Calculated properties

Sr10TeSSe8 [Cmmm] by hybrid DFT (HSE06) => mixing energy relative to Sr5SSe4 and Sr5TeSe4 in the I4/mmm structure 4.660 meV atom⁻¹